Calculated properties

| compound | case | functional | remark | result |
|---|---|---|---|---|
| the reaction SiH3OC(CF3)(CHC(CF3)(O))* → SiH2OC(CF3)(CHC(CF3)(O))* + H* on Ir(111) | - | harmonic transition-state theory on RPBE//rev-vdW-DF2 | the path may rise further; it probably has a faster way to split; only an estimate, as no saddle converged; the reactant is unbound in this method, so this means little | log10 of the forward rate constant in s⁻¹ at 200 °C 9.0; log10 of the forward rate constant in s⁻¹ at 300 °C 9.7; log10 of the forward rate constant in s⁻¹ at 400 °C 10.1 |
| aqueous [MoO₂F₃(OH)]³⁻ ion | distorted octahedral, doublet | ωB97M-V/SMD//B3LYP-D4 with no outer waters | - | ε_HOMO -6.510 eV; LUMO energy level (E_LUMO, potentially a diffuse state) 1.129 eV; implicit solvation energy -1934.0 kJ mol⁻¹; μ (center-of-mass origin) 2.50 D |
| pristine Ru(0001) | inhibitor layer of benzotriazole (bound by benzotriazole → C6H5N3*), 1.57 nm² cell | r²SCAN+rVV10 | this method missed its lab check on layers' densities and losses | incremental reaction energy per molecule from 0 to 0.6 molecules per nm² -4.78 eV; incremental reaction energy per molecule from 0.6 to 1.3 molecules per nm² -4.36 eV; incremental reaction energy per molecule from 1.3 to 1.9 molecules per nm² -3.46 eV; incremental reaction energy per molecule from 1.9 to 2.5 molecules per nm² -2.37 eV |
| a-InGaZnO₄ cooled at a rate of 3 × 10¹² K/s | O atom (bonded to 1 In and 2 Ga; 2.89 Å from the defect) at an O vacancy holding one H (charge -1; as H on metal; the missing O was bonded to 1 In, 1 Ga and 2 Zn; nearest metals Ga at 1.2 Å, Ga at 1.7 Å, Ga at 2.8 Å, Zn at 3.0 Å and In at 3.3 Å) | LAK on r²SCAN geometries | such values missed their lab check; a learned potential made the glass; it may ionize in a larger cell; metals trap two of the electrons, and in HSE06 such forms are almost never as stable as charge +1 | ¹⁷O NMR quadrupolar coupling parameter C_Q 5.38 MHz |